With r2SCAN molecular dynamics, we obtain for the recoil ejection of HfBr from the surface of amorphous HfO₂ surface with 6.7 nm⁻² OH, modified by OH→Br replacement at 0.8 nm⁻² (outward normal recoil of the entire HfBr group, E = 15.79 eV (6 Hf-O bonds to the substrate, Hf depth 2.37 Å from the topmost atom), 1.19 nm² lateral cell, 0 K, 1 trajectory, ejected fragment = kicked atoms + ligands carried along − any that split off) (remark: may be off, as the trajectory didn't conserve energy well; a learned potential made the glass) an upward displacement of the departing fragment at t = 150.11 fs of 3.51 Å, an upward displacement of the departing fragment at t = 184.43 fs of 4.01 Å, an upward displacement of the departing fragment at t = 214.43 fs of 4.51 Å, an upward displacement of the departing fragment at t = 243.85 fs of 5.01 Å and an upward displacement of the departing fragment at t = 274.93 fs of 5.52 Å.